Computed values

[rev-vdW-DF2] bond scission in SiH₃CH₃* yielding SiH₂CH₃* + H* on TiSi₂(111) (Strukturbericht C54, Si-terminated, 8.8 preadsorbed Si* per nm²), slab cell with a surface area of 1.36 nm²: silicon-hydrogen distance in the activated complex (bond being broken) = 1.76 angstrom, magnitude of the TS imaginary frequency with the slab atoms held fixed = 222 cm^-1, net QTAIM charge on the adsorbate in the transition state = -0.15 e, E_ZPE(TS) − E_ZPE(IS) = -0.05 eV
[rev-vdW-DF2] the reaction SiH3N(CH3)2* → SiH2N(CH3)2* + H* on Ru/Si-terminated CsCl-type RuSi(110) precovered with 6.2 CO per nm², 0.97 nm² cell (remark: the surface itself rearranges): silicon-hydrogen distance in the activated complex (bond being broken) = 3.27 angstrom, magnitude of the TS imaginary frequency with the slab atoms held fixed = 395 cm^-1, net QTAIM charge on the adsorbate in the transition state = -0.33 e, E_ZPE(TS) − E_ZPE(IS) = -0.05 eV
[rev-vdW-DF2] elementary step Si₂H₆* + F* → SiH₃SiH₂* + HF* on Si/Ti-terminated Ti₅Si₃(0001) (remark: the program warned about an electronic state; a much lower path may exist): silicon-hydrogen distance in the activated complex (bond being broken) = 1.86 angstrom, H-F bond length in the transition state (forming bond) = 1.15 angstrom, magnitude of the TS imaginary frequency with the slab atoms held fixed = 793 cm^-1, net QTAIM charge on the adsorbate in the transition state = -1.13 e, E_ZPE(TS) − E_ZPE(IS) = -0.07 eV
[rev-vdW-DF2] step cyclo[C(CH₃)(SiH₃)CHCHCHCH]* → cyclo[C(CH₃)(SiH₂)CHCHCHCH]* + H* on silicon-terminated HfSi(210) (axes b < c < a): silicon-hydrogen distance in the activated complex (bond being broken) = 2.11 angstrom, magnitude of the TS imaginary frequency with the slab atoms held fixed = 630 cm^-1, net QTAIM charge on the adsorbate in the transition state = -1.74 e, E_ZPE(TS) − E_ZPE(IS) = -0.12 eV
[rev-vdW-DF2] elementary step Si₂H₆* → SiH₃SiH₂* + H* on the Si termination of tetragonal WSi₂(112) at 16.9 nm⁻² F precoverage, slab cell with a surface area of 1.24 nm² (remark: the layer has a lower arrangement that the search missed; the surface itself rearranges; counts from the reactant's rearranged layer; the top may be too high, as its layer is in a higher form than the reactant's; may include a further rebuilding of the surface): silicon-hydrogen distance in the activated complex (bond being broken) = 1.88 angstrom, magnitude of the TS imaginary frequency with the slab atoms held fixed = 685 cm^-1, net QTAIM charge on the adsorbate in the transition state = -0.07 e, E_ZPE(TS) − E_ZPE(IS) = -0.04 eV
[rev-vdW-DF2] cleavage of one H atom from adsorbed SiHCH₃ to form SiCH₃* and H* on the Sc/Si termination of ScSi(010) (axes chosen so that c < a < b): silicon-hydrogen distance in the activated complex (bond being broken) = 2.40 angstrom, magnitude of the TS imaginary frequency with the slab atoms held fixed = 261 cm^-1, net QTAIM charge on the adsorbate in the transition state = -1.20 e, E_ZPE(TS) − E_ZPE(IS) = -0.08 eV
[rev-vdW-DF2] elementary step SiH₃CH₃* → SiH₂CH₃* + H* on the Si termination of tetragonal MoSi₂(112) at 5.6 nm⁻² I precoverage, slab cell with a surface area of 1.24 nm² (remark: the barrier may be far too high, as the path may not begin at the reactant's lowest pose; the surface itself rearranges; the layer rearranges into a higher form than its reference, and a lower one may exist; the search may have missed a lower arrangement of the layer): silicon-hydrogen distance in the activated complex (bond being broken) = 2.23 angstrom, magnitude of the TS imaginary frequency with the slab atoms held fixed = 309 cm^-1, net QTAIM charge on the adsorbate in the transition state = -0.25 e, E_ZPE(TS) − E_ZPE(IS) = -0.08 eV
[rev-vdW-DF2] elementary step SiH(CH₃)₃* → Si(CH₃)₃* + H* on F-covered Ru(0001) with 11.8 preadsorbed F atoms per nm², slab cell with a surface area of 1.02 nm² (remark: the barrier may be too high, as the path starts above the reactants' lowest state): silicon-hydrogen distance in the activated complex (bond being broken) = 2.46 angstrom, magnitude of the TS imaginary frequency with the slab atoms held fixed = 38 cm^-1, net QTAIM charge on the adsorbate in the transition state = 0.42 e, E_ZPE(TS) − E_ZPE(IS) = -0.04 eV
[rev-vdW-DF2] the reaction Si3H8* → SiH3SiH2SiH2* + H* on Co/Si-terminated CoSi(100) precovered with 3.2 Me-amd per nm², 1.56 nm² cell, Me-amd: N,N'-dimethylacetamidinate (remark: the layer has a lower arrangement that the search missed): silicon-hydrogen distance in the activated complex (bond being broken) = 2.02 angstrom, magnitude of the TS imaginary frequency with the slab atoms held fixed = 962 cm^-1, net QTAIM charge on the adsorbate in the transition state = -0.51 e, E_ZPE(TS) − E_ZPE(IS) = -0.07 eV
[rev-vdW-DF2] the reaction SiHCl3* → SiCl3* + H* on Si-terminated Mo3Si(110) precovered with 7.4 Br per nm², 1.35 nm² cell (remark: the layer rearranges into a higher form than its reference, and a lower one may exist; DFT didn't follow the whole path): silicon-hydrogen distance in the activated complex (bond being broken) = 1.61 angstrom, magnitude of the TS imaginary frequency with the slab atoms held fixed = 87 cm^-1, net QTAIM charge on the adsorbate in the transition state = -0.13 e, E_ZPE(TS) − E_ZPE(IS) = -0.04 eV